{"formula": "Cd2Cu4Ge2SeSTe6", "sg": "Cm", "xc": "HSE06", "energy of mixing from Cu2CdGeSeTe3 and Cu2CdGeSTe3 in the Cm structure [meV/atom]": 1.116}